crystal, space group, method, result
yttrium cobalt iridium silicide (Y2CoIrSi4), Amm2, r²SCAN, "3p-projected electron count per Si site in the occupied bands 2.9; silicon 3p band centre (filled states only, Fermi level at zero) -3.79 eV"
Zr2Bi, Cmcm, r²SCAN, ΔE_f -0.36 eV atom⁻¹